YPd2Zn2 (P21/m)
functional: r2SCAN
abs. cross section per particle volume (small sphere in water, 400–700 nm): 25 μm²/μm³
abs. cross section per particle volume (small sphere in water, 700–1350 nm): 5.1 μm²/μm³

ZrTa3 (Cmmm, orthorhombic)
functional: r2SCAN
abs. cross section per particle volume (small sphere in water, 400–700 nm): 20 μm²/μm³
abs. cross section per particle volume (small sphere in water, 700–1350 nm): 2.8 μm²/μm³

Sc5CSe5 (C2/m, monoclinic)
functional: r2SCAN
abs. cross section per particle volume (small sphere in water, 400–700 nm): 7.2 μm²/μm³
abs. cross section per particle volume (small sphere in water, 700–1350 nm): 3.0 μm²/μm³

Ca2AuZnN (P21/m, monoclinic)
functional: r2SCAN
abs. cross section per particle volume (small sphere in water, 400–700 nm): 24 μm²/μm³
abs. cross section per particle volume (small sphere in water, 700–1350 nm): 7.0 μm²/μm³

La2MgIr4Ga3 (P-4m2)
functional: r2SCAN
abs. cross section per particle volume (small sphere in water, 400–700 nm): 12 μm²/μm³
abs. cross section per particle volume (small sphere in water, 700–1350 nm): 4.8 μm²/μm³

Hf2Co (Pnma, orthorhombic)
functional: r2SCAN
abs. cross section per particle volume (small sphere in water, 400–700 nm): 10 μm²/μm³
abs. cross section per particle volume (small sphere in water, 700–1350 nm): 4.2 μm²/μm³

Mg8In2Ga (C2/m, monoclinic)
functional: r2SCAN
abs. cross section per particle volume (small sphere in water, 400–700 nm): 5.7 μm²/μm³
abs. cross section per particle volume (small sphere in water, 700–1350 nm): 1.5 μm²/μm³

SrAuZnGa2 (I-4m2, tetragonal)
functional: r2SCAN
abs. cross section per particle volume (small sphere in water, 400–700 nm): 23 μm²/μm³
abs. cross section per particle volume (small sphere in water, 700–1350 nm): 5.7 μm²/μm³

VCrRhPt (I-4m2, tetragonal)
functional: r2SCAN
abs. cross section per particle volume (small sphere in water, 400–700 nm): 7.9 μm²/μm³
abs. cross section per particle volume (small sphere in water, 700–1350 nm): 3.8 μm²/μm³

Ta2NiTeSe4 (Cmcm, orthorhombic)
functional: r2SCAN+rVV10
abs. cross section per particle volume (small sphere in water, 400–700 nm): 15 μm²/μm³
abs. cross section per particle volume (small sphere in water, 700–1350 nm): 5.2 μm²/μm³

SrMg3Ag2 (P6/mmm, hexagonal)
functional: r2SCAN
abs. cross section per particle volume (small sphere in water, 400–700 nm): 25 μm²/μm³
abs. cross section per particle volume (small sphere in water, 700–1350 nm): 2.7 μm²/μm³

ordered CaMgGe0.5Si0.5 (P-6m2, hexagonal)
functional: r2SCAN
abs. cross section per particle volume (small sphere in water, 400–700 nm): 13 μm²/μm³
abs. cross section per particle volume (small sphere in water, 700–1350 nm): 0.94 μm²/μm³

Th4GeTe4 (C2/m, monoclinic)
functional: r2SCAN+rVV10
abs. cross section per particle volume (small sphere in water, 400–700 nm): 9.4 μm²/μm³
abs. cross section per particle volume (small sphere in water, 700–1350 nm): 14 μm²/μm³

La2MgIr2 (C2/c, monoclinic)
functional: r2SCAN
abs. cross section per particle volume (small sphere in water, 400–700 nm): 13 μm²/μm³
abs. cross section per particle volume (small sphere in water, 700–1350 nm): 4.9 μm²/μm³

Mo2RhIr (Pmm2, orthorhombic)
functional: r2SCAN
abs. cross section per particle volume (small sphere in water, 400–700 nm): 6.6 μm²/μm³
abs. cross section per particle volume (small sphere in water, 700–1350 nm): 4.2 μm²/μm³

HfPd3Zn2 (P-3m1, trigonal)
functional: r2SCAN
abs. cross section per particle volume (small sphere in water, 400–700 nm): 23 μm²/μm³
abs. cross section per particle volume (small sphere in water, 700–1350 nm): 5.2 μm²/μm³

ZrTiMn (Imma, orthorhombic)
functional: r2SCAN
abs. cross section per particle volume (small sphere in water, 400–700 nm): 15 μm²/μm³
abs. cross section per particle volume (small sphere in water, 700–1350 nm): 5.2 μm²/μm³

La2Rh5Ga2Sn (P4/mbm, tetragonal)
functional: r2SCAN
abs. cross section per particle volume (small sphere in water, 400–700 nm): 15 μm²/μm³
abs. cross section per particle volume (small sphere in water, 700–1350 nm): 5.5 μm²/μm³

Y2Cu4AlSi3 (P-4m2, tetragonal)
functional: r2SCAN
abs. cross section per particle volume (small sphere in water, 400–700 nm): 14 μm²/μm³
abs. cross section per particle volume (small sphere in water, 700–1350 nm): 7.8 μm²/μm³

Ti2Cu (I4/mmm, tetragonal)
functional: r2SCAN
abs. cross section per particle volume (small sphere in water, 400–700 nm): 16 μm²/μm³
abs. cross section per particle volume (small sphere in water, 700–1350 nm): 3.8 μm²/μm³

Ag5Zn2Sn (Immm, orthorhombic)
functional: r2SCAN
abs. cross section per particle volume (small sphere in water, 400–700 nm): 12 μm²/μm³
abs. cross section per particle volume (small sphere in water, 700–1350 nm): 2.4 μm²/μm³

Zr6FeAu2 (P-62m, hexagonal)
functional: r2SCAN
abs. cross section per particle volume (small sphere in water, 400–700 nm): 15 μm²/μm³
abs. cross section per particle volume (small sphere in water, 700–1350 nm): 5.0 μm²/μm³

V6SnP (Pm-3, cubic)
functional: r2SCAN
abs. cross section per particle volume (small sphere in water, 400–700 nm): 11 μm²/μm³
abs. cross section per particle volume (small sphere in water, 700–1350 nm): 3.6 μm²/μm³

La8PSe4S3 (R-3m, rhombohedral)
functional: r2SCAN+rVV10
abs. cross section per particle volume (small sphere in water, 400–700 nm): 26 μm²/μm³
abs. cross section per particle volume (small sphere in water, 700–1350 nm): 21 μm²/μm³